Calculated properties

hafnium(IV) oxide (Pca21), hafnium-site titanium adjacent to a hydrogen interstitial (Ti_Hf–H_i), charge state +1, C1 symmetry by HSE06 at r2SCAN's lattice -> H–O bond length at the defect 0.973 Å, H···O distance from the defect H atom to the nearest acceptor it points toward 1.813 Å
theta-aluminum(III) oxide, aluminum-site gallium adjacent to a hydrogen interstitial (Ga_Al–H_i), charge state +1, C1 symmetry by DFT (r2SCAN) -> smallest bond length r(H–O) at the defect centre (100-site cell, one-point Brillouin-zone sampling) 1.090 Å, H···O distance from the defect's H to the nearest acceptor it faces (100-site supercell, single k-point) 1.339 Å, total spin magnetic moment 0 μB